With DFT-r2SCAN, we obtain for GdNi2O4 (Fd-3m) a net moment of 1.43 μB per atom.
With r²SCAN+U, we obtain for monoclinic MoLuO<sub>4</sub> (C2/c) a net moment of 0.00 μB per atom.
Calculations on Ba3Fe3NbSi2O14 (P321) with r²SCAN+U yield a net moment of 0.22 μB per atom.
With r²SCAN+U, we obtain for AlCrV2O6 (R3) a net moment of 0.10 μB per atom.